Calculated properties

Q: What does LAK ΔSCF on r²SCAN geometries give for an O atom (neighbours Ga at 1.82 Å (which has 4 O), In at 2.13 Å (3 O), In at 2.20 Å (6 O); 2.95 Å from the defect) at an O vacancy holding one H (charge -1; as H on metal; the missing O was bonded to 2 In and 1 Zn; nearest metals Zn at 1.7 Å, In at 1.7 Å, In at 2.3 Å, Zn at 3.2 Å and In at 3.3 Å) in a-InGaZnO₄ (low density, 5.53 g/cc) (remark: not checked against measurements; a learned potential made the glass; metals trap two of the electrons, and in HSE06 such forms are almost never as stable as charge +1; without the cell's charged background, about 0.2 eV higher per unit of positive charge)?
A: The core-level O 1s binding-energy shift (relative to its element's mean in the defect-free film) is -0.32 eV.